Q: What does r2SCAN with HSE06's shift give for amorphous Ge32Se63S5 (remark: a learned potential made the glass)?
A: The n (λ = 1550 nm) is 2.400.

Q: What does r2SCAN with HSE06's shift give for melt-quenched amorphous Ag0.18Si0.2S0.62 (remark: a learned potential made the glass)?
A: The n (λ = 1550 nm) is 2.241.

Q: What does r2SCAN with HSE06's shift give for melt-quenched amorphous Ge0.16Si0.1Sb0.44S0.3 (remark: a learned potential made the glass)?
A: The n (λ = 1550 nm) is 4.142.

Q: What does r2SCAN with HSE06's shift give for melt-quenched amorphous Ge0.43Si0.15Sb0.07S0.35 (remark: a learned potential made the glass)?
A: The n (λ = 1550 nm) is 3.441.

Task: estimate the r2SCAN with HSE06's shift result for melt-quenched amorphous Sb0.05Te0.72Se0.23 (remark: a learned potential made the glass).
Answer: n (λ = 1550 nm) 4.731

Task: estimate the r2SCAN with HSE06's shift result for melt-quenched amorphous Ag0.2Ga0.05Si0.25S0.5 (remark: a learned potential made the glass).
Answer: n (λ = 1550 nm) 2.543

Task: estimate the r2SCAN with HSE06's shift result for melt-quenched amorphous Ge0.25Sb0.2Te0.41Se0.14 (remark: a learned potential made the glass).
Answer: n (λ = 1550 nm) 4.538

Task: estimate the r2SCAN with HSE06's shift result for amorphous Sb40Se36Te24 (remark: a learned potential made the glass).
Answer: n (λ = 1550 nm) 3.918

Task: estimate the r2SCAN with HSE06's shift result for melt-quenched amorphous Si0.05Se0.5S0.45 (remark: a learned potential made the glass).
Answer: n (λ = 1550 nm) 2.299

Q: What does r2SCAN with HSE06's shift give for melt-quenched amorphous Ge0.26Sb0.29Te0.45 (remark: a learned potential made the glass)?
A: The n (λ = 1550 nm) is 5.346.

Task: estimate the r2SCAN with HSE06's shift result for melt-quenched amorphous Ge0.28Te0.48Se0.24 (remark: a learned potential made the glass).
Answer: n (λ = 1550 nm) 3.483

Q: What does r2SCAN with HSE06's shift give for melt-quenched amorphous Ge0.44Te0.32Se0.24 (remark: a learned potential made the glass)?
A: The n (λ = 1550 nm) is 4.071.